Calculated properties

We ran PET-MAD-S 1.6 (machine-learned potential) on Si substituting for Al (next to 4 N) in Al5N4As in Cm (1 in 15) and found that its ΔE_sub is 1.85 eV.
When TaNbPt6 in Pmm2 is calculated with PBEsol, the density of states within about 0.4 eV of the Fermi energy is 0.566 states/eV per atom and the formation energy referenced to the Pmmn phases of TaPt3 and NbPt3 is -0.237 meV per atom.